DFT results

compound	space group	system	functional	local moment on the Cr atom (charge 0, in its PAW sphere) [μB]	local moment on the Cr atom (charge -1, in its PAW sphere) [μB]
MgZnSe2	P-4m2	Cr on Mg's site, an ordered alloy	r2SCAN+rVV10	3.36	3.74